DFT results

baddeleyite (zirconium oxide), Ti(Zr)-Va(O) pair, most favourable atomic arrangement for each defect charge
functional: HSE06
remark: the supercell may bias an open shell's anisotropy; not checked against measurements
lowest diagonal component of the elastic dipole tensor in its principal axes, for charge state +1 and a Fermi level at the valence band edge (positive if it swells the crystal): -9.7 eV
middle eigenvalue of the elastic dipole tensor, charge state +1, EF at the valence band maximum (positive for lattice expansion): -3.0 eV
highest principal component of the elastic dipole tensor, P_max (charge state +1, Fermi level at the valence band maximum, positive for expansion of the host): -1.6 eV

cubic gallium(III) arsenide, Be(Ga)-H(i) pair, most favourable atomic arrangement for each defect charge
functional: DD-r²SCAN
lowest eigenvalue of the elastic dipole tensor in charge state 0 (positive for lattice expansion): -1.7 eV
intermediate principal elastic dipole component, charge 0 (sign convention: positive = expansive): -1.7 eV
largest eigenvalue of the defect force-dipole tensor at charge 0 (positive when the defect expands the lattice): 2.2 eV

rutile stannic oxide, Ca(Sn), most favourable atomic arrangement for each defect charge
functional: HSEsol
remark: not checked against measurements
lowest diagonal component of the elastic dipole tensor in its principal axes, for charge state -2 and a Fermi level at the valence band edge (positive if it swells the crystal): 11.7 eV
middle eigenvalue of the elastic dipole tensor, charge state -2, EF at the valence band maximum (positive for lattice expansion): 17.9 eV
highest principal component of the elastic dipole tensor, P_max (charge state -2, Fermi level at the valence band maximum, positive for expansion of the host): 19.9 eV

4H-carborundum, P(Si)-S(C) pair, most favourable atomic arrangement for each defect charge
functional: r2SCAN
remark: the pair may not be bound; not checked against measurements
lowest diagonal component of the elastic dipole tensor in its principal axes, for charge state +3 and a Fermi level at the valence band edge (positive if it swells the crystal): 2.3 eV
middle eigenvalue of the elastic dipole tensor, charge state +3, EF at the valence band maximum (positive for lattice expansion): 15.6 eV
highest principal component of the elastic dipole tensor, P_max (charge state +3, Fermi level at the valence band maximum, positive for expansion of the host): 17.2 eV

wurtzite GaN [P63mc], Sc on Ga's site next to interstitial F, in its lowest form at each charge
functional: HSE06
remark: not checked against measurements
lowest diagonal component of the elastic dipole tensor in its principal axes, for charge state -1 and a Fermi level at the valence band edge (positive if it swells the crystal): 16.4 eV
middle eigenvalue of the elastic dipole tensor, charge state -1, EF at the valence band maximum (positive for lattice expansion): 16.5 eV
highest principal component of the elastic dipole tensor, P_max (charge state -1, Fermi level at the valence band maximum, positive for expansion of the host): 17.2 eV

w-aluminium nitride, Zn(Al)-Zr(Al) pair, most favourable atomic arrangement for each defect charge
functional: r2SCAN
remark: not checked against measurements
lowest diagonal component of the elastic dipole tensor in its principal axes, for charge state -1 and a Fermi level at the valence band edge (positive if it swells the crystal): 4.8 eV
middle eigenvalue of the elastic dipole tensor, charge state -1, EF at the valence band maximum (positive for lattice expansion): 23.8 eV
highest principal component of the elastic dipole tensor, P_max (charge state -1, Fermi level at the valence band maximum, positive for expansion of the host): 25.6 eV

β-Ga2O3 [C2/m], Ca on Ga's site next to Mg on Ga's site, in its lowest form at each charge
functional: r2SCAN
remark: the pair may not be bound; not checked against measurements
lowest diagonal component of the elastic dipole tensor in its principal axes, for charge state -2 and a Fermi level at the valence band edge (positive if it swells the crystal): 16.0 eV
middle eigenvalue of the elastic dipole tensor, charge state -2, EF at the valence band maximum (positive for lattice expansion): 18.3 eV
highest principal component of the elastic dipole tensor, P_max (charge state -2, Fermi level at the valence band maximum, positive for expansion of the host): 21.8 eV

m-hafnium dioxide, Sr(Hf)-F(i) pair, most favourable atomic arrangement for each defect charge
functional: DD-r²SCAN
remark: not checked against measurements
lowest diagonal component of the elastic dipole tensor in its principal axes, for charge state -3 and a Fermi level at the valence band edge (positive if it swells the crystal): 19.0 eV
middle eigenvalue of the elastic dipole tensor, charge state -3, EF at the valence band maximum (positive for lattice expansion): 22.9 eV
highest principal component of the elastic dipole tensor, P_max (charge state -3, Fermi level at the valence band maximum, positive for expansion of the host): 32.4 eV